r2SCAN on HSE06 geometries predicts that Sn on Hf's site next to W on Hf's site in monoclinic HfO2 [P21/c] (charge -2, spin 1, about C1 symmetry, nucleus: O with 1 W at 1.99 Å, 1 Hf at 2.04 Å and 1 Sn at 2.28 Å, 1.99 Å from the atom with the most spin) (remark: the sign means little, as η is near 1) has an eQV_zz/h at the ¹⁷O nucleus of -2.16 MHz.